Computed values

1. amorphous In-Ga-Zn-O (In:Ga:Zn = 2:3:1), O atom (neighbours Ga at 1.86 Å (which has 4 O), Ga at 1.91 Å (3 O), In at 2.13 Å (5 O); 2.89 Å from the defect) at an O vacancy holding one H (charge 0; as H on metal; the missing O was bonded to 1 In, 2 Ga and 1 Zn; nearest metals Ga at 1.8 Å, Ga at 2.2 Å, In at 2.4 Å, Zn at 2.9 Å and Ga at 3.6 Å): LAK on r²SCAN geometries (remark: a learned potential made the glass; it may ionize in a larger cell; this form is never the stable one in HSE06) integrated s spin density within the atom's PAW sphere 0.007 electrons, spin-up minus spin-down p occupancy of the atom's PAW sphere 0.056 electrons
2. zinc-blende gallium arsenide [F-43m], vacancy-O pair (V_Ga–O_As), 0 charge state, C_3v configuration: r²SCAN (remark: another spin is lower in r2SCAN) mean O–Ga distance over 3 neighbors of the defect O atom in a 64-site cell with one k-point 2.006 angstrom, total magnetic moment (spin contribution) 2 μ_B
3. transition state of the gas-phase silylation Rh(hfac)(CO)2 + SiHCl3 → Rh(SiCl3)(CO)2 + Hhfac, singlet path, step 1 of 2; Hhfac: hexafluoroacetylacetone (enol), hfac: hexafluoroacetylacetonate: ωB97X-D3(BJ) H–O separation for the bond created by the reaction 2.61 angstrom, H-O Mayer bond order (bond formed by the reaction) 0.00
4. H/GaN(10-10) (single adatom, bare surface): transition-state theory on HSE06//r²SCAN+rVV10 with r²SCAN+rVV10's prefactor (remark: the same calculation in r2SCAN+rVV10 missed its lab check on barriers; the saddle lies beneath the surface) hopping rate per path in the second easiest direction at 25 °C 2.7e-25 s⁻¹, hopping rate per path in the second easiest direction at 100 °C 1.1e-17 s⁻¹, hopping rate per path in the second easiest direction at 250 °C 4.9e-09 s⁻¹, hopping rate per path in the second easiest direction at 400 °C 0.00032 s⁻¹
5. [Ru(C2H4NO2)2(OH)(H2O)](aq), octahedral, doublet, ligand bound by 2 amine N and 2 carboxyl O; ligand, in any protonation state: glycinate: ωB97M-V/SMD//B3LYP-D4 with 12 explicit outer waters sum of IAO charges on the outer-shell water molecules 0.00 e
6. Ir(111), with a quarter layer of O in fcc hollows (2×2), band of the Ru-O stretch of O bonded to two Ir and Ru (one mode per cell) at the reacting site after the step RuCp2 → Ru(C5H5)* + C5H5*, 1.0 nm² supercell: rev-vdW-DF2 (remark: such values missed their lab check in r2SCAN+rVV10; the product may have lower forms) harmonic vibrational frequency 493 cm-1
7. (2×2)-O/Ru(0001) (0.25 ML, hcp hollow), C atom (bonded to 3 H and Si) of intact adsorbed SiMeCl3, θ = 0.99 nm⁻²: PBEsol ΔSCF on r²SCAN+rVV10 geometries (remark: its lab check passed, but had no case like this; at best metastable, as a reacted form is lower) E_B(C 1s) (E_F = 0, calibrated to one experimental line) 284.68 eV
8. Ni(Me-amd)2 adsorbed on Al-terminated NiAl(100), Me-amd: N,N'-dimethylacetamidinate: rev-vdW-DF2 (remark: some starts fell apart, so it may be short-lived) shortest Ni-Al distance (adsorbate Ni, surface Al) 2.36 angstrom, shortest Ni_ads–Ni_surf distance 2.75 angstrom, shortest N-Al distance (adsorbate N, surface Al) 1.94 angstrom, shortest C-Al distance (adsorbate C, surface Al) 2.14 angstrom, longest Ni–N bond in the adsorbed species 2.03 angstrom, longest C–N bond in the adsorbed species 1.52 angstrom